Simulation summary

Compound, Space group, Case, Theory, Remark, Calculated narrowing of the energy gap Eg [eV], Valence-band offset relative to the perfect crystal (positive when the edge is higher) [eV], "Conduction-band-edge shift with respect to the defect-free crystal, ΔE_CBM [eV]"
GaP, F-43m, "(110) APB, after sliding sideways from the ideal structure, under 2% tensile biaxial strain in the plane, repeated every 28 Å", r2SCAN, not checked against measurements, 0.510, 0.342, -0.168